First-principles data

* In6P4SbAs (Pm): HSE06 (remark: doubtful: it includes the strain energy of another functional's geometry) energy of mixing from In3P2As and In3P2Sb in the Pmm2 structure 1.061 meV/atom